First-principles data

With r²SCAN, we obtain for Cr3WN4 [P-6m2] a net moment of 0.0 μB per atom. Calculations on Mo(N3)3 [Pm-3m] (double counting: following, bands: r2scan, kelvin: 600) with r²SCAN+DMFT at 600 K, paramagnetic yield a paramagnet's gap by DMFT of 0.0 eV. With r²SCAN+U, we obtain for IrVO3 [Pm] a volume of 11 Å³ per atom. Calculations on manganese(II) orthosilicate (Mn2SiO4) [R-3] with r²SCAN+U yield a bulk modulus of 109 GPa. Experiment gives Mn2SiO4 (Pnma) a bulk modulus of 128 GPa (298 K, isothermal). With r²SCAN, we obtain for Ba4Lu2O4(O2)3 [P2/c] a density of 6.73 g/cm³, an energy above competing phases of 113 meV/atom and a cohesive energy of 5.45 eV/atom. With r²SCAN+rVV10, we obtain for Bi2TeS2 [Pnma] a density of 7.19 g/cm³ and a cohesive energy of 3.10 eV/atom. Calculations on Fe17O24 [Pm] with r²SCAN+U yield a volume of 11 Å³ per atom. With r²SCAN, we obtain for SrGa2GeN4 [P21] a density of 5.56 g/cm³, an energy above competing phases of 193 meV/atom and a cohesive energy of 4.31 eV/atom. With r²SCAN, we obtain for the (101) face of Mg3MoN4 [C2] a surface energy of 1.4 J/m². Calculations on Ni4AlPSe4 [P3m1] with r²SCAN+rVV10 yield a density of 5.77 g/cm³, an energy above competing phases of 72 meV/atom and a cohesive energy of 4.28 eV/atom. Calculations on Cu3NiO4 [P-1] with r²SCAN+U yield a density of 6.46 g/cm³ and an energy above competing phases of 31 meV/atom. Calculations on Mg3Be13N11 [P63/mmc] with PBEsol yield a density of 2.91 g/cm³, an energy above competing phases of 63 meV/atom and a states at Fermi level of 0.15 per eV per atom.